First-principles data

m-HfO2, S in an interstitial position (S_{i}), in the lowest-energy configuration along its migration path by HSE06 hybrid DFT (remark: a rival form or path lies close; not checked against measurements) → lowest eigenvalue of the elastic dipole tensor in charge state +2, with the Fermi level at the VBM (positive for lattice expansion) 10.1 eV, middle eigenvalue of the elastic dipole tensor, charge state +2, EF at the valence band maximum (positive for lattice expansion) 12.6 eV, largest principal value of the elastic dipole tensor in charge state +2 with the Fermi level at the VBM (positive for lattice expansion) 20.7 eV
4H-SiC [P63mc], Hf on the Si site (Hf_{Si}), minimum-energy configuration at every charge state by r2SCAN meta-GGA (remark: not checked against measurements) → lowest eigenvalue of the elastic dipole tensor in charge state 0 (positive for lattice expansion) 10.5 eV, middle principal value of the elastic dipole tensor Pij at q = 0 (positive = expands the crystal) 16.0 eV, largest principal value of the elastic dipole tensor in charge state 0 (positive for lattice expansion) 16.0 eV